When NaMn3AlO8 (R-3m) is calculated with a learned potential, quasi-harmonic to first order, on a structure that the potential relaxed and DFT didn't, the thermal expansion along c at 300 K by a learned potential is 4.3 10⁻⁶/K. When LiBeTiF7 (P213) is calculated with a learned potential, quasi-harmonic to first order, on a structure that the potential relaxed and DFT didn't, the thermal expansion along c at 300 K by a learned potential is 0.0 10⁻⁶/K. We ran a learned potential, quasi-harmonic to first order, on a structure that the potential relaxed and DFT didn't on In5Al7O18 (P-31m) and found that its thermal expansion along c at 300 K by a learned potential is 3.4 10⁻⁶/K. When Y2Rh3AuHg2 (Pmmm) is calculated with a learned potential, quasi-harmonic to first order, on a structure that the potential relaxed and DFT didn't, the thermal expansion along c at 300 K by a learned potential is 8.3 10⁻⁶/K.